Calculated properties

Compound & Space group & Case & Method & Result \\
\hline
monoclinic Mo$_{3}$O$_{12}$Rb$_{2}$Th & C2/c & - & r²SCAN & maximum polar-mode LO frequency ω$_{LO}$ 975 cm⁻¹ \\
triclinic Cu$_{3}$H$_{2}$Mo$_{2}$O$_{10}$ & P-1 & at 300 K & r²SCAN & frequency ω at which the normalized cumulative κ$_{L}$ of 100 nm grains reaches 50% 59 cm⁻¹; frequency ω at which the normalized cumulative κ$_{L}$ of 100 nm grains reaches 90% 211 cm⁻¹ \\